With PBEsol, we obtain for NiGdO2 in R-3m a net magnetic moment μ of 1.50 μB/atom.
Calculations on Ni3Co5Fe2 in C2/m with r²SCAN yield a net magnetic moment μ of 1.63 μB/atom.
Calculations on AlPtMnNb in F-43m with HSE06 yield a net magnetic moment μ of 0.77 μB/atom.
With TM, we obtain for Co2FeGe in P4/mmm (-1.6% (001) biaxial strain) a net magnetic moment μ of 1.33 μB/atom. Experimentally, unstrained Co2FeGe (Fm-3m) has a saturation moment per atom of 1.39 μB (at 4.2 or 5 K).
Calculations on MnAgTe2 in Cm with LDA yield a net magnetic moment μ of 0.00 μB/atom.
With optB86b-vdW, we obtain for In2Pu in Cmmm (+2.25% biaxial strain parallel to (100), zero out-of-plane strain) (remark: not the ground state) a net magnetic moment μ of 0.00 μB/atom.
Calculations on FeIr3 in Cmcm (+1% (001) biaxial strain) with r²SCAN yield a net magnetic moment μ of 0.00 μB/atom.
Calculations on CoCuNaTeSe in P3m1 with r²SCAN yield a net magnetic moment μ of 0.47 μB/atom.
Calculations on NiSbO4 in I41md with HSE06 yield a net magnetic moment μ of 0.17 μB/atom.
Calculations on Ni4Fe3W in I4/mmm with r²SCAN yield a net magnetic moment μ of 1.16 μB/atom.
Calculations on Zn2CoFeZr8 in I4/mmm with HSE06 yield a net magnetic moment μ of 0.17 μB/atom.
Calculations on Ir2CrGe in Fm-3m with PBEsol+SOC yield a net magnetic moment μ of 0.94 μB/atom.